r2SCAN gives the (10-10) surface of BaGa4O7 [P63/m] (ending in BaGa2O4 over Ga4O6) a surface energy γ of 1.13 J/m2.

r2SCAN gives a (1 0 0)-oriented surface of ZnBeS2 [Pna21, No. 33] (terminated by ZnBeS2 over ZnBeS2) a surface energy γ of 0.55 J/m2.

r2SCAN predicts that a (1 1 2)-oriented surface of YPt2Ge2 [P4/nmm, No. 129] (terminated by PtGe over Y2Pt2Ge2) has a surface energy γ of 0.98 J/m2.

r2SCAN predicts that a (0 1 0)-oriented surface of monoclinic fergusonite LuNbO4 (terminated by 2 O over Lu) has a surface energy γ of 0.82 J/m2.

r2SCAN gives the (110) surface of BaPbSi2O6 [Cmcm] (ending in Pb over 2 O) a surface energy γ of 0.88 J/m2.

r2SCAN gives the (100) surface of CrRh2Se4 [C2/m] (ending in half a plane of Cr over 2 Se) a surface energy γ of 0.65 J/m2.

r2SCAN gives a (0001)-oriented surface of Mg9Si5 [P63/m, No. 176] (terminated by Mg3Si over Si) a surface energy γ of 1.03 J/m2.

r2SCAN predicts that a (2 1 0)-oriented surface of cubic perovskite SrSiO3 (terminated by half a plane of SrO over SiO2) has a surface energy γ of 0.57 J/m2.